At the r2SCAN+rVV10 level, a lone Ru adatom on the Mg-alloyed Cu(100) surface, with Mg in 25% of top-layer sites (remark: this method missed its lab check on metal adatoms; the added element's arrangement is assumed; one such structure, met by chance) shows an adsorption energy from the free atom, once it has entered or rearranged the surface of -4.862 eV.
According to PBEsol + Kubo-Greenwood, randomly distributed C interstitials in tetragonal copper dialuminide (CuAl<sub>2</sub>) [I4/mcm, no. 140] (6.2 per 100 lattice sites, atoms at rest, averaged over directions) (remark: not checked against measurements) has a residual resistivity of 55.7 μΩ cm and a residual resistivity per defect concentration of 9.0 μΩ cm per % of sites.